Within GGA-PBEsol, a (010) slab of GdTaO4 in P2/c, #13 (10.9 Å film) is found to have a VBM depth below vacuum of 7.36 eV.

The point defect S_O (site 1 of 3) in CaSeO4 in Cmce, #64 (1 in 16) was studied in r2SCAN+rVV10, where its calculated widest gap in the density of states around E_F equals 3.314 eV and its calculated E_gap (HOMO-LUMO) equals 3.314 eV.

Within r2SCAN+rVV10, the (010) surface of ScHf2NiCu2Al3 in Amm2 (16.7 Å film) is found to have an E_vac − E_F of 3.65 eV.

Within r2SCAN+SOC, a (110) slab of BaSn2Te3 in Pmc2_1, #26 (4.1 Å film) (remark: doubtful: it includes the strain energy of another functional's geometry) is found to have an E_surf of 0.23 J m-2.

Within r2SCAN+SOC, a (100) slab of V5Mo7 in C2/m, #12 (12.9 Å film) is found to have an E_vac − E_F of 4.62 eV.

Within HSEsol, the point defect P_S (next to 1 Cr and 2 In) in a sheet of InCrS3 (1 in 12) (remark: doubtful) is found to have a VBM depth below vacuum of 6.44 eV.

Within GGA-PBEsol, a (11-20) slab of V4N2PAs in P-6m2, #187 (7.5 Å film) is found to have a DOS near E_F (about ±0.2 eV) of 0.748 states/eV per atom.

Within r2SCAN+SOC, a neutral Mo vacancy in Ta3Mo in P4/nmm (32-atom cell) is found to have a DOS near E_F (about ±0.4 eV) of 1.019 states/eV per atom.